First-principles data

the aqueous cleavage of the Si-Si bond of Si(AsH2)(SiH3)(OH)-SiH3 (a cluster model of silicon with arsenic) by HF2⁻, 3 further explicit waters, etchant at 1 mol/L, associative path by r2SCAN-D4/SMD//B3LYP-D4 (remark: this method missed its lab check; in ωB97M-V/SMD it lies below a neighboring minimum, so is no barrier from that side) => Gibbs energy of the third transition state relative to the separated reactants (3 H transfers, 25 °C) 46.7 kJ/mol
the aqueous cleavage of the Si-Si bond of Si(SiH3)F2-SiH3 (a cluster model of silicon) by HF with acetic acid, 3 further explicit waters, etchant at 1 mol/L, its parts already together, associative path by ωB97M-V/C-PCM//B3LYP-D4 (remark: this method missed its lab check; in ωB97M-V/SMD it lies below a neighboring minimum, so is no barrier from that side) => Gibbs energy of the third transition state relative to the separated reactants (2 H transfers, 25 °C) 80.8 kJ/mol
rupture of the Si–N linkage upon OH⁻ attack on Si(NHSiH3)3–NH2 (a molecular model of silicon nitride) in aqueous media, 1 M etchant, 3 more waters treated explicitly, associative channel by LC-ωPBE-D3(BJ)/SMD//B3LYP-D4 (remark: this method missed its lab check; in ωB97M-V/SMD it lies below a neighboring minimum, so is no barrier from that side) => Gibbs energy of the third transition state relative to the separated reactants (Si-N breaks and H transfer, 25 °C) 16.6 kJ/mol
the aqueous cleavage of the Ga-As bond of Ga(OH)2(H2O)-AsH2 (a cluster model of GaAs) by H3PO4, 3 further explicit waters, etchant at 1 mol/L, a path on which the metal first binds the new group by r2SCAN-D4/SMD//B3LYP-D4 (remark: this method missed its lab check; in ωB97M-V/SMD it lies below a neighboring minimum, so is no barrier from that side; includes the metal's uptake of water; the metal may hold too few waters) => Gibbs energy of the third transition state relative to the separated reactants (Ga-As breaks, 25 °C) -11.1 kJ/mol
Ge–O bond cleavage in GeF3-OGe(OH)3 (a cluster model of GeO2) by HCl in aqueous solution, associative mechanism, 3 additional explicit waters, preformed etchant complex at 1 mol/L by LC-ωPBE-D3(BJ)/SMD//B3LYP-D4 (remark: this method missed its lab check; in ωB97M-V/SMD it lies below a neighboring minimum, so is no barrier from that side) => Gibbs energy of the third transition state relative to the separated reactants (H transfer, 25 °C) -35.0 kJ/mol
aqueous cleavage of the Si-O bond of Si(OH)3-OC2H5 (a cluster model of deposited SiO2) by HF2⁻, 1 M etchant, 3 more waters treated explicitly, associative channel by r2SCAN-D4/SMD//B3LYP-D4 (remark: this method missed its lab check; in ωB97M-V/SMD it lies below a neighboring minimum, so is no barrier from that side) => Gibbs energy of the third transition state relative to the separated reactants (Si-O breaks, 25 °C) 17.4 kJ/mol
aqueous Si(OSiH3)(NH2)2-NHSiH3 + HF reaction (Si–N cleavage, silicon oxynitride cluster model), 1 M etchant, 3 more waters treated explicitly, associative channel by LC-ωPBE-D3(BJ)/SMD//B3LYP-D4 (remark: this method missed its lab check; in ωB97M-V/SMD it lies below a neighboring minimum, so is no barrier from that side) => Gibbs energy of the third transition state relative to the separated reactants (H transfer, 25 °C) -33.3 kJ/mol
rupture of the silicon-silicon bond of SiH2-SiH2 by the aqueous HF2⁻ anion in the SiH2(SiH2)3 ring used to model amorphous silicon, 1 M etchant, 3 more waters treated explicitly, associative channel by DLPNO-CCSD(T)/CBS//B3LYP-D4 plus ωB97M-V/SMD solvation (remark: this method missed its lab check; no saddle was found, so a constrained structure stands in for it) => Gibbs energy of the third transition state relative to the separated reactants (Si-F forms and 2 H transfers, 25 °C) 47.8 kJ/mol